Relaxed structures from a DFT study of Mo on Au's site at the 1/2⟨110⟩ 60° dislocation in Au (Fm-3m)

They can include metastable forms and reference structures, such as a clean host or a free molecule. Learned potentials proposed many of the starting structures, and made any amorphous part.

The defect in the dipole's cell (Au629Mo, net moment 1.1 μB), relaxed in PBEsol with the first 426 atoms held:
630
Lattice="43.9403 0 -0.7218 1.2405 28.2963 0.7132 0 0 8.6613" pbc="T T T"
Au 30.898 0.944 -0.379
Au 36.045 0.956 -0.277
Au 27.482 3.318 -0.309
Au 32.586 3.256 -0.284
Au 22.343 3.484 -0.265
Au 42.462 10.467 -0.264
Au 44.093 12.923 -0.321
Au 37.706 3.279 -0.156
Au 29.203 5.614 -0.243
Au 34.266 5.583 -0.192
Au 24.117 5.735 -0.234
Au 30.933 7.942 -0.177
Au 25.957 8.037 -0.189
Au 40.888 8.031 -0.162
Au 37.557 10.347 -0.157
Au 39.202 12.779 -0.186
Au 40.848 15.215 -0.201
Au 42.473 17.647 -0.219
Au 41.219 1.049 -0.068
Au 39.33 5.637 -0.109
Au 35.922 7.942 -0.146
Au 32.637 10.303 -0.128
Au 27.719 10.375 -0.126
Au 29.42 12.727 -0.066
Au 34.316 12.698 -0.105
Au 35.974 15.122 -0.09
Au 37.597 17.567 -0.061
Au 42.842 3.41 -0.025
Au 31.095 15.093 -0.016
Au 32.749 17.485 0.031
Au 39.181 20.022 -0.03
Au 34.386 19.933 0.081
Au 32.21 22.332 0.143
Au 37.485 22.38 0.122
Au 33.931 24.628 0.185
Au 3.418 10.666 0.269
Au 39.146 24.696 0.317
Au 30.442 26.945 0.264
Au 35.608 26.94 0.29
Au 1.867 8.208 0.388
Au 1.799 15.387 0.369
Au 40.818 26.998 0.543
Au 42.774 22.468 0.58
Au 0.494 5.775 0.713
Au 44.384 24.811 0.692
Au 2.457 1.239 0.805
Au 4.097 3.591 0.917
Au 33.466 0.942 1.093
Au 28.332 0.979 1.065
Au 7.662 1.351 1.085
Au 30.035 3.273 1.136
Au 35.143 3.259 1.212
Au 24.919 3.391 1.15
Au 19.751 3.582 1.217
Au 31.735 5.588 1.218
Au 26.666 5.664 1.198
Au 21.545 5.822 1.233
Au 5.761 5.899 1.224
Au 43.357 8.107 1.224
Au 40.011 10.398 1.245
Au 41.647 12.837 1.196
Au 43.294 15.285 1.17
Au 38.634 0.983 1.28
Au 9.334 3.659 1.262
Au 14.542 3.7 1.284
Au 36.798 5.597 1.295
Au 16.305 5.97 1.303
Au 33.429 7.931 1.283
Au 28.44 7.978 1.257
Au 38.409 7.977 1.301
Au 23.492 8.119 1.263
Au 18.646 8.322 1.307
Au 30.175 10.324 1.317
Au 35.1 10.313 1.308
Au 36.76 12.731 1.304
Au 38.409 15.168 1.304
Au 40.026 17.601 1.315
Au 41.597 20.023 1.274
Au 43.805 1.14 1.448
Au 40.27 3.332 1.357
Au 41.872 5.698 1.374
Au 11.007 5.981 1.366
Au 9.122 8.33 1.445
Au 13.89 8.419 1.369
Au 31.869 12.694 1.362
Au 33.537 15.089 1.395
Au 35.174 17.517 1.433
Au 10.721 10.801 1.496
Au 36.775 19.988 1.486
Au 4.005 22.616 1.545
Au 2.067 27.171 1.468
Au 5.866 10.718 1.619
Au 7.485 13.149 1.627
Au 9.132 15.587 1.625
Au 32.012 19.907 1.557
Au 7.477 20.34 1.625
Au 34.857 22.341 1.558
Au 31.326 24.63 1.641
Au 5.604 24.982 1.56
Au 7.237 27.334 1.633
Au 4.296 8.295 1.67
Au 4.246 15.476 1.737
Au 5.88 17.917 1.686
Au 2.531 20.204 1.712
Au 40.108 22.419 1.679
Au 36.535 24.66 1.654
Au 33.023 26.926 1.703
Au 0.971 10.565 1.813
Au 2.598 13.026 1.765
Au 0.98 17.745 1.847
Au 38.207 26.967 1.826
Au 41.772 24.726 1.986
Au 43.414 27.073 2.108
Au 1.488 3.501 2.22
Au 3.093 5.848 2.314
Au 5.052 1.319 2.366
Au 30.898 0.944 2.508
Au 36.045 0.956 2.61
Au 10.262 1.38 2.627
Au 27.482 3.318 2.578
Au 32.586 3.256 2.603
Au 22.343 3.484 2.622
Au 6.723 3.623 2.591
Au 29.203 5.614 2.644
Au 42.462 10.467 2.623
Au 44.093 12.923 2.566
Au 44.024 20.101 2.555
Au 37.706 3.279 2.731
Au 11.938 3.695 2.737
Au 17.148 3.66 2.698
Au 34.266 5.583 2.695
Au 24.117 5.735 2.653
Au 18.942 5.908 2.709
Au 30.933 7.942 2.711
Au 35.922 7.942 2.741
Au 25.957 8.037 2.698
Au 40.888 8.031 2.725
Au 21.054 8.219 2.725
Au 37.557 10.347 2.73
Au 39.202 12.779 2.701
Au 40.848 15.215 2.687
Au 42.473 17.647 2.668
Au 41.219 1.049 2.819
Au 39.33 5.637 2.779
Au 8.383 5.939 2.796
Au 13.651 5.997 2.784
Au 11.514 8.386 2.846
Au 16.263 8.397 2.781
Au 32.637 10.303 2.759
Au 27.719 10.375 2.761
Au 29.42 12.727 2.821
Au 34.316 12.698 2.782
Au 35.974 15.122 2.797
Au 37.597 17.567 2.826
Au 42.842 3.41 2.863
Au 13.146 10.839 2.897
Au 31.095 15.093 2.871
Au 32.749 17.485 2.918
Au 39.181 20.022 2.857
Au 1.439 22.538 2.922
Au 3.031 24.902 2.941
Au 6.713 8.3 2.967
Au 8.297 10.752 2.992
Au 9.92 13.196 3.019
Au 34.386 19.933 2.969
Au 32.21 22.332 3.03
Au 37.485 22.38 3.009
Au 6.548 22.679 3.028
Au 4.653 27.264 2.984
Au 5.044 13.1 3.134
Au 6.69 15.538 3.118
Au 8.333 17.971 3.086
Au 4.998 20.283 3.091
Au 33.931 24.628 3.072
Au 8.168 25.039 3.072
Au 3.418 10.666 3.156
Au 3.428 17.845 3.199
Au 39.146 24.696 3.204
Au 30.442 26.945 3.151
Au 35.608 26.94 3.177
Au 9.827 27.364 3.191
Au 1.867 8.208 3.275
Au 1.799 15.387 3.256
Au 40.818 26.998 3.43
Au 42.774 22.468 3.467
Au 0.494 5.775 3.6
Au 44.384 24.811 3.579
Au 2.457 1.239 3.692
Au 4.097 3.591 3.804
Au 33.466 0.942 3.98
Au 28.332 0.979 3.952
Au 7.662 1.351 3.972
Au 30.035 3.273 4.023
Au 24.919 3.391 4.037
Au 35.143 3.259 4.099
Au 19.751 3.582 4.104
Au 9.334 3.659 4.149
Au 31.735 5.588 4.105
Au 26.666 5.664 4.085
Au 21.545 5.822 4.12
Au 5.761 5.899 4.111
Au 28.44 7.978 4.144
Au 43.357 8.107 4.111
Au 40.011 10.398 4.132
Au 41.647 12.837 4.083
Au 43.294 15.285 4.057
Au 38.634 0.983 4.167
Au 40.27 3.332 4.244
Au 14.542 3.7 4.171
Au 36.798 5.597 4.182
Au 16.305 5.97 4.191
Au 33.429 7.931 4.17
Au 38.409 7.977 4.188
Au 23.492 8.119 4.15
Au 18.646 8.322 4.194
Au 30.175 10.324 4.204
Au 35.1 10.313 4.195
Au 31.869 12.694 4.249
Au 36.76 12.731 4.191
Au 38.409 15.168 4.191
Au 40.026 17.601 4.202
Au 41.597 20.023 4.161
Au 43.805 1.14 4.335
Au 41.872 5.698 4.261
Au 11.007 5.981 4.253
Au 9.122 8.33 4.332
Au 13.89 8.419 4.257
Au 33.537 15.089 4.282
Au 35.174 17.517 4.32
Au 10.721 10.801 4.383
Au 32.012 19.907 4.444
Au 36.775 19.988 4.373
Au 34.857 22.341 4.445
Au 4.005 22.616 4.433
Au 5.604 24.982 4.447
Au 2.067 27.171 4.355
Au 5.866 10.718 4.506
Au 7.485 13.149 4.514
Au 9.132 15.587 4.512
Au 7.477 20.34 4.512
Au 31.326 24.63 4.528
Au 36.535 24.66 4.541
Au 7.237 27.334 4.52
Au 4.296 8.295 4.557
Au 4.246 15.476 4.624
Au 5.88 17.917 4.573
Au 2.531 20.204 4.599
Au 40.108 22.419 4.566
Au 33.023 26.926 4.59
Au 0.971 10.565 4.7
Au 2.598 13.026 4.652
Au 0.98 17.745 4.734
Au 38.207 26.968 4.713
Au 41.772 24.726 4.873
Au 43.414 27.073 4.996
Au 1.488 3.501 5.107
Au 3.093 5.848 5.201
Au 5.052 1.319 5.253
Au 30.898 0.944 5.395
Au 44.024 20.101 5.442
Au 36.045 0.956 5.497
Au 10.262 1.38 5.514
Au 27.482 3.318 5.465
Au 32.586 3.256 5.49
Au 22.343 3.484 5.51
Au 6.723 3.623 5.478
Au 29.203 5.614 5.531
Au 24.117 5.735 5.54
Au 42.462 10.467 5.51
Au 44.093 12.923 5.453
Au 37.706 3.279 5.618
Au 11.938 3.695 5.624
Au 17.148 3.66 5.586
Au 34.266 5.583 5.582
Au 18.942 5.908 5.596
Au 30.933 7.942 5.598
Au 35.922 7.942 5.628
Au 25.957 8.037 5.586
Au 40.888 8.031 5.612
Au 21.054 8.219 5.612
Au 32.637 10.303 5.647
Au 37.557 10.347 5.617
Au 27.719 10.375 5.648
Au 39.202 12.779 5.588
Au 40.848 15.215 5.574
Au 42.473 17.647 5.555
Au 41.219 1.049 5.706
Au 39.33 5.637 5.666
Au 8.383 5.94 5.683
Au 13.651 5.997 5.671
Au 11.514 8.386 5.733
Au 16.263 8.397 5.668
Au 29.42 12.727 5.709
Au 34.316 12.698 5.669
Au 35.974 15.122 5.685
Au 37.597 17.567 5.713
Au 39.181 20.022 5.744
Au 42.842 3.41 5.75
Au 13.145 10.839 5.784
Au 31.095 15.093 5.758
Au 32.749 17.485 5.805
Au 1.439 22.538 5.809
Au 3.031 24.902 5.828
Au 6.713 8.3 5.855
Au 8.297 10.752 5.879
Au 9.92 13.196 5.906
Au 34.386 19.933 5.856
Au 32.21 22.332 5.917
Au 37.485 22.38 5.896
Au 6.548 22.679 5.916
Au 4.653 27.264 5.871
Au 3.418 10.666 6.043
Au 5.044 13.1 6.021
Au 6.69 15.538 6.005
Au 8.333 17.971 5.973
Au 4.998 20.283 5.978
Au 33.931 24.628 5.959
Au 8.168 25.039 5.959
Au 30.442 26.945 6.038
Au 1.799 15.387 6.143
Au 3.428 17.845 6.086
Au 39.146 24.696 6.091
Au 35.608 26.94 6.064
Au 9.827 27.364 6.078
Au 1.867 8.208 6.162
Au 40.818 26.998 6.317
Au 42.774 22.468 6.354
Au 0.494 5.775 6.487
Au 44.384 24.811 6.466
Au 2.457 1.239 6.579
Au 4.097 3.591 6.692
Au 28.332 0.979 6.839
Au 33.466 0.942 6.867
Au 7.662 1.351 6.859
Au 30.035 3.273 6.91
Au 24.919 3.391 6.925
Au 43.294 15.285 6.944
Au 35.143 3.259 6.987
Au 19.751 3.582 6.991
Au 9.334 3.659 7.037
Au 31.735 5.588 6.992
Au 26.666 5.664 6.973
Au 21.545 5.822 7.007
Au 5.761 5.899 6.998
Au 28.44 7.978 7.031
Au 23.492 8.119 7.038
Au 43.357 8.107 6.999
Au 40.011 10.398 7.019
Au 41.647 12.837 6.971
Au 41.597 20.023 7.048
Au 38.634 0.983 7.053
Au 40.27 3.332 7.131
Au 14.542 3.7 7.058
Au 36.798 5.597 7.069
Au 41.872 5.698 7.149
Au 11.007 5.981 7.14
Au 16.305 5.97 7.078
Au 33.429 7.931 7.057
Au 38.409 7.977 7.075
Au 18.646 8.322 7.081
Au 13.89 8.419 7.144
Au 30.175 10.324 7.091
Au 35.1 10.313 7.083
Au 31.869 12.694 7.136
Au 36.76 12.731 7.079
Au 38.409 15.168 7.079
Au 40.026 17.601 7.09
Au 43.805 1.14 7.223
Au 9.122 8.33 7.219
Au 33.537 15.089 7.17
Au 35.174 17.517 7.208
Au 2.067 27.171 7.242
Au 10.721 10.801 7.27
Au 32.012 19.907 7.332
Au 36.775 19.988 7.26
Au 34.857 22.341 7.333
Au 4.005 22.616 7.32
Au 5.604 24.982 7.334
Au 4.296 8.295 7.444
Au 5.866 10.718 7.393
Au 7.485 13.149 7.402
Au 9.132 15.587 7.399
Au 7.477 20.34 7.399
Au 31.326 24.63 7.415
Au 36.535 24.66 7.429
Au 7.237 27.334 7.407
Au 2.598 13.026 7.539
Au 4.246 15.476 7.511
Au 5.88 17.917 7.461
Au 2.531 20.204 7.486
Au 40.108 22.419 7.454
Au 33.023 26.926 7.478
Au 0.971 10.565 7.586
Au 0.98 17.745 7.621
Au 38.207 26.967 7.601
Au 41.772 24.726 7.76
Au 43.414 27.073 7.883
Au 1.488 3.502 7.994
Au 5.052 1.319 8.14
Au 3.093 5.848 8.088
Au 44.024 20.101 8.33
Au 10.262 1.38 8.401
Au 6.723 3.623 8.365
Au 11.938 3.695 8.511
Au 17.148 3.66 8.472
Au 18.942 5.908 8.483
Au 21.054 8.219 8.499
Au 8.383 5.939 8.569
Au 13.651 5.997 8.558
Au 11.514 8.386 8.62
Au 16.263 8.397 8.555
Au 6.713 8.3 8.741
Au 13.146 10.839 8.671
Au 1.439 22.538 8.695
Au 3.031 24.902 8.715
Au 8.297 10.752 8.766
Au 9.92 13.196 8.793
Au 6.548 22.679 8.802
Au 8.168 25.039 8.846
Au 4.653 27.264 8.757
Au 5.044 13.1 8.908
Au 6.69 15.538 8.892
Au 8.333 17.971 8.86
Au 4.998 20.283 8.865
Au 3.428 17.845 8.973
Au 9.827 27.364 8.965
Au 25.762 1.049 -0.359
Au 20.597 1.245 -0.285
Au 24.539 12.892 -0.034
Au 26.215 15.231 0.036
Au 21.35 15.46 0.077
Au 27.899 17.573 0.1
Au 23.073 17.767 0.144
Au 29.632 19.94 0.146
Au 24.828 20.123 0.203
Mo 19.927 20.292 0.221
Au 26.92 22.434 0.22
Au 28.716 24.679 0.229
Au 21.717 22.566 0.27
Au 23.51 24.844 0.305
Au 25.268 27.095 0.327
Au 20.109 27.289 0.396
Au 23.181 1.141 1.118
Au 18.012 1.334 1.192
Au 12.849 1.399 1.217
Au 25.275 10.452 1.324
Au 20.418 10.671 1.36
Au 15.573 10.833 1.417
Au 26.976 12.797 1.393
Au 22.107 13.008 1.428
Au 12.358 13.235 1.533
Au 17.241 13.203 1.471
Au 28.652 15.143 1.456
Au 23.784 15.335 1.506
Au 18.918 15.561 1.534
Au 30.322 17.503 1.512
Au 14.025 15.638 1.563
Au 25.481 17.675 1.574
Au 20.618 17.92 1.592
Au 10.79 18.009 1.618
Au 15.722 18.014 1.604
Au 27.243 20.023 1.622
Au 22.364 20.214 1.644
Au 12.461 20.393 1.638
Au 17.477 20.359 1.641
Au 29.553 22.366 1.625
Au 9.081 22.723 1.625
Au 24.318 22.516 1.692
Au 19.221 22.628 1.692
Au 14.14 22.739 1.705
Au 26.112 24.76 1.711
Au 10.732 25.062 1.704
Au 27.856 27.006 1.733
Au 20.949 24.939 1.771
Au 15.842 25.06 1.785
Au 22.685 27.196 1.807
Au 12.408 27.381 1.824
Au 17.545 27.349 1.857
Au 25.761 1.048 2.529
Au 20.597 1.245 2.601
Au 15.43 1.389 2.656
Au 22.842 10.557 2.781
Au 17.998 10.772 2.829
Au 24.539 12.892 2.853
Au 19.677 13.121 2.893
Au 14.798 13.239 2.942
Au 26.216 15.229 2.925
Au 21.351 15.463 2.964
Au 11.576 15.625 3.032
Au 16.47 15.606 2.991
Au 27.899 17.573 2.989
Au 23.048 17.794 3.033
Au 13.255 18.025 3.05
Au 29.637 19.941 3.031
Au 18.163 17.949 3.063
Au 24.827 20.124 3.089
Au 19.932 20.294 3.077
Au 9.963 20.378 3.068
Au 14.966 20.39 3.093
Au 26.922 22.434 3.107
Au 11.614 22.74 3.112
Au 28.718 24.679 3.116
Au 21.775 22.615 3.169
Au 16.684 22.714 3.157
Au 23.532 24.862 3.191
Au 18.4 25.003 3.222
Au 13.29 25.07 3.203
Au 25.271 27.099 3.213
Au 20.109 27.29 3.28
Au 14.978 27.383 3.299
Au 23.182 1.144 4.006
Au 18.013 1.331 4.08
Au 12.849 1.4 4.104
Au 25.274 10.455 4.212
Au 20.419 10.671 4.245
Au 15.572 10.831 4.304
Au 26.977 12.795 4.28
Au 22.108 13.006 4.317
Au 28.654 15.142 4.343
Au 12.356 13.234 4.42
Au 17.24 13.195 4.36
Au 23.78 15.345 4.389
Au 18.92 15.54 4.424
Au 30.324 17.504 4.398
Au 14.022 15.635 4.452
Au 25.472 17.681 4.457
Au 20.614 17.901 4.493
Au 10.792 18.009 4.505
Au 15.708 18.012 4.493
Au 27.253 20.023 4.508
Au 12.455 20.395 4.524
Au 17.46 20.355 4.545
Au 29.557 22.365 4.512
Au 9.081 22.722 4.512
Au 22.386 20.225 4.551
Au 24.336 22.518 4.582
Au 14.151 22.737 4.587
Au 19.223 22.662 4.602
Au 26.12 24.764 4.599
Au 10.731 25.063 4.591
Au 27.859 27.008 4.621
Au 20.95 24.955 4.659
Au 15.848 25.055 4.669
Au 22.688 27.202 4.696
Au 12.407 27.383 4.711
Au 17.541 27.358 4.741
Au 25.762 1.05 5.416
Au 20.597 1.245 5.489
Au 15.431 1.387 5.547
Au 22.843 10.554 5.669
Au 17.997 10.771 5.716
Au 24.538 12.897 5.74
Au 19.678 13.117 5.782
Au 14.799 13.239 5.831
Au 26.216 15.231 5.809
Au 21.35 15.47 5.856
Au 11.576 15.625 5.92
Au 16.471 15.608 5.88
Au 27.898 17.574 5.871
Au 23.047 17.795 5.925
Au 13.255 18.026 5.94
Au 18.165 17.951 5.926
Au 29.638 19.942 5.923
Au 24.828 20.125 5.979
Au 19.928 20.308 6.027
Au 9.963 20.378 5.958
Au 14.965 20.39 5.983
Au 26.923 22.434 5.994
Au 21.776 22.617 6.03
Au 11.614 22.74 5.997
Au 16.684 22.715 6.048
Au 28.719 24.679 6.004
Au 23.532 24.863 6.079
Au 18.398 25.008 6.114
Au 13.29 25.07 6.087
Au 25.272 27.099 6.101
Au 20.109 27.287 6.171
Au 14.977 27.385 6.184
Au 23.181 1.14 6.894
Au 18.013 1.332 6.966
Au 12.849 1.4 6.991
Au 25.274 10.455 7.098
Au 20.419 10.67 7.133
Au 15.573 10.832 7.191
Au 26.976 12.797 7.167
Au 22.107 13.01 7.201
Au 17.241 13.201 7.248
Au 28.653 15.143 7.23
Au 12.357 13.235 7.308
Au 23.784 15.339 7.274
Au 14.026 15.638 7.34
Au 18.918 15.557 7.313
Au 30.321 17.504 7.285
Au 25.482 17.676 7.34
Au 20.615 17.93 7.398
Au 10.79 18.009 7.392
Au 15.723 18.016 7.383
Au 27.243 20.023 7.394
Au 12.462 20.394 7.411
Au 17.476 20.366 7.449
Au 29.554 22.366 7.4
Au 9.081 22.723 7.399
Au 22.366 20.224 7.456
Au 24.318 22.517 7.472
Au 19.217 22.639 7.507
Au 14.142 22.739 7.471
Au 26.113 24.76 7.488
Au 20.949 24.938 7.548
Au 10.733 25.063 7.478
Au 27.856 27.006 7.508
Au 15.841 25.062 7.551
Au 22.683 27.195 7.584
Au 12.408 27.381 7.598
Au 17.545 27.35 7.629
Au 15.431 1.383 8.433
Au 22.842 10.557 8.555
Au 17.998 10.772 8.603
Au 19.677 13.118 8.667
Au 14.799 13.241 8.718
Au 11.577 15.625 8.807
Au 16.479 15.625 8.766
Au 13.254 18.024 8.825
Au 18.197 18.005 8.826
Au 9.966 20.379 8.843
Au 14.961 20.389 8.87
Au 11.612 22.74 8.885
Au 16.648 22.736 8.936
Au 18.396 25.006 9.001
Au 13.291 25.069 8.976
Au 14.977 27.384 9.072

The defect in the perfect supercell (Au242Mo, net moment 1.2 μB), relaxed in PBEsol with the first 39 atoms held:
243
Lattice="22.5026 0 1.4436 12.5015 21.2157 1.4436 0 0 8.6613" pbc="T T T"
Au 7.501 7.072 1.444
Au 9.168 9.429 1.444
Au 8.334 4.715 2.887
Au 10.001 7.072 2.887
Au 6.667 9.429 2.887
Au 11.668 9.429 2.887
Au 18.336 11.787 2.887
Au 23.336 11.787 2.887
Au 20.002 14.144 2.887
Au 21.669 16.501 2.887
Au 7.501 7.072 4.331
Au 9.168 9.429 4.331
Au 20.836 11.787 4.331
Au 25.836 11.787 4.331
Au 22.503 14.144 4.331
Au 8.334 4.715 5.774
Au 10.001 7.072 5.774
Au 6.667 9.429 5.774
Au 11.668 9.429 5.774
Au 18.336 11.787 5.774
Au 23.336 11.787 5.774
Au 20.002 14.144 5.774
Au 21.669 16.501 5.774
Au 7.501 7.072 7.218
Au 9.168 9.429 7.218
Au 20.836 11.787 7.218
Au 25.836 11.787 7.218
Au 22.503 14.144 7.218
Au 8.334 4.715 8.661
Au 10.001 7.072 8.661
Au 6.667 9.429 8.661
Au 11.668 9.429 8.661
Au 18.336 11.787 8.661
Au 23.336 11.787 8.661
Au 20.002 14.144 8.661
Au 21.669 16.501 8.661
Au 20.836 11.787 10.105
Au 25.836 11.787 10.105
Au 22.503 14.144 10.105
Au 2.485 -0.002 1.439
Au 7.501 0 1.441
Au 12.507 0.001 1.444
Au 19.184 2.319 1.42
Au 4.166 2.353 1.44
Au 9.167 2.356 1.444
Au 14.165 2.355 1.446
Au 5.834 4.712 1.443
Au 10.835 4.713 1.443
Au 15.835 4.716 1.447
Au 12.502 7.07 1.443
Au 17.504 7.066 1.443
Au 14.169 9.429 1.443
Au 10.835 11.788 1.443
Au 15.835 11.787 1.443
Au 12.499 14.152 1.444
Au 14.167 16.501 1.447
Au 20.009 -0.002 2.849
Au 5.001 0 2.887
Au 9.999 0 2.885
Au 15.016 0.002 2.882
Au 1.675 2.353 2.885
Au 6.664 2.355 2.887
Au 11.669 2.355 2.888
Au 16.677 2.35 2.88
Au 21.68 2.369 2.899
Au 3.335 4.712 2.886
Au 13.335 4.712 2.888
Au 18.34 4.7 2.883
Au 23.338 4.716 2.884
Au 5.001 7.07 2.887
Au 15.002 7.07 2.888
Au 20.001 7.069 2.885
Au 25.003 7.07 2.886
Au 16.669 9.429 2.886
Au 21.669 9.429 2.886
Au 26.669 9.429 2.887
Au 8.335 11.787 2.887
Au 13.335 11.788 2.885
Au 28.337 11.787 2.888
Au 10.003 14.147 2.885
Au 15.001 14.146 2.887
Au 25.004 14.147 2.887
Au 30.004 14.146 2.886
Au 11.665 16.517 2.885
Au 16.668 16.503 2.889
Au 26.671 16.507 2.886
Au 31.67 16.509 2.885
Au 13.324 18.867 2.882
Au 18.335 18.861 2.889
Au 23.337 18.861 2.888
Au 28.346 18.866 2.882
Au 33.317 18.889 2.866
Au 30.043 21.212 2.865
Au 2.485 -0.002 4.333
Au 7.503 0 4.332
Au 12.501 0.001 4.33
Au 17.516 -0.002 4.325
Au 22.488 0.002 4.331
Au 19.176 2.345 4.326
Au 4.162 2.353 4.332
Au 9.167 2.356 4.329
Au 14.177 2.352 4.33
Au 5.834 4.712 4.33
Au 10.833 4.714 4.33
Au 15.841 4.708 4.33
Au 20.831 4.722 4.329
Au 12.501 7.071 4.331
Au 17.502 7.07 4.329
Au 22.503 7.074 4.33
Au 14.169 9.429 4.33
Au 19.168 9.427 4.331
Au 24.17 9.43 4.331
Au 10.836 11.789 4.33
Au 15.835 11.787 4.331
Au 12.502 14.146 4.331
Au 17.502 14.145 4.33
Au 27.503 14.146 4.33
Au 14.163 16.508 4.33
Au 19.17 16.503 4.331
Au 24.169 16.504 4.331
Au 29.166 16.5 4.33
Au 30.824 18.844 4.345
Au 15.827 18.864 4.33
Au 20.837 18.86 4.332
Au 25.84 18.863 4.328
Au 4.995 -0.001 5.773
Au 10.001 0 5.777
Au 15.017 0.001 5.775
Au 19.998 0 5.804
Au 16.68 2.348 5.776
Au 1.657 2.351 5.775
Au 6.666 2.355 5.773
Au 11.668 2.356 5.772
Au 21.68 2.372 5.755
Au 3.332 4.709 5.775
Au 13.335 4.713 5.772
Au 18.34 4.699 5.773
Au 23.339 4.717 5.773
Au 5 7.069 5.775
Au 15.002 7.071 5.773
Au 20 7.069 5.775
Au 25.003 7.069 5.774
Au 16.669 9.428 5.775
Au 21.668 9.428 5.774
Au 26.669 9.427 5.774
Au 8.335 11.787 5.774
Au 13.335 11.787 5.774
Au 28.335 11.786 5.774
Au 10.003 14.148 5.775
Au 15.002 14.146 5.773
Au 25.002 14.145 5.774
Au 30.003 14.142 5.774
Au 11.664 16.516 5.776
Au 16.669 16.504 5.773
Au 26.668 16.503 5.775
Au 31.675 16.495 5.773
Au 13.327 18.866 5.777
Au 18.334 18.861 5.773
Au 23.339 18.861 5.774
Au 28.326 18.863 5.773
Au 33.33 18.87 5.771
Au 2.487 -0.002 7.217
Au 7.497 -0.001 7.22
Au 12.509 0.001 7.216
Au 17.538 0.004 7.234
Au 22.465 -0.001 7.231
Au 19.187 2.325 7.231
Au 4.166 2.353 7.217
Au 9.167 2.356 7.217
Au 14.166 2.355 7.212
Au 5.833 4.712 7.218
Au 10.836 4.713 7.216
Au 15.836 4.716 7.212
Au 20.836 4.705 7.218
Au 12.502 7.071 7.218
Au 17.505 7.064 7.217
Au 22.502 7.069 7.218
Au 14.169 9.429 7.218
Au 19.169 9.428 7.218
Au 24.169 9.429 7.217
Au 10.835 11.788 7.217
Au 15.835 11.787 7.218
Au 12.5 14.15 7.217
Au 17.501 14.146 7.218
Au 27.503 14.145 7.218
Au 14.168 16.5 7.213
Au 19.168 16.504 7.218
Au 24.169 16.504 7.218
Au 29.168 16.5 7.218
Au 30.825 18.848 7.2
Au 15.838 18.861 7.215
Au 20.837 18.86 7.217
Au 25.837 18.863 7.22
Au 4.993 -0.001 8.663
Au 10.005 0.001 8.659
Au 15.016 0.003 8.658
Au 21.645 2.321 8.659
Au 1.659 2.351 8.657
Au 6.669 2.355 8.661
Au 11.667 2.356 8.661
Au 16.648 2.374 8.659
Au 3.331 4.71 8.659
Au 13.336 4.713 8.661
Au 18.338 4.702 8.66
Au 23.33 4.703 8.659
Au 5 7.07 8.661
Au 15.002 7.071 8.661
Au 20.003 7.068 8.661
Au 25.004 7.072 8.661
Au 16.67 9.426 8.661
Au 21.669 9.428 8.661
Au 26.672 9.432 8.661
Au 8.335 11.788 8.661
Au 13.334 11.79 8.661
Au 28.339 11.791 8.661
Au 10.001 14.147 8.66
Au 15.001 14.145 8.661
Au 25.004 14.147 8.662
Au 30.006 14.15 8.662
Au 11.665 16.513 8.66
Au 16.668 16.503 8.661
Au 26.673 16.506 8.662
Au 31.672 16.513 8.663
Au 13.355 18.843 8.659
Au 18.337 18.86 8.662
Au 23.335 18.861 8.662
Au 28.344 18.865 8.662
Au 33.324 18.892 8.677
Au 20.834 4.703 10.101
Au 22.5 7.066 10.103
Au 19.169 9.428 10.105
Au 24.168 9.427 10.104
Au 17.502 14.145 10.105
Au 27.503 14.145 10.105
Au 19.168 16.503 10.106
Au 24.17 16.505 10.105
Au 29.176 16.513 10.105
Au 15.837 18.861 10.109
Au 20.837 18.86 10.106
Au 25.838 18.863 10.105
Au 30.86 18.89 10.098
Mo 32.504 21.212 10.1
Au 34.969 21.209 11.522
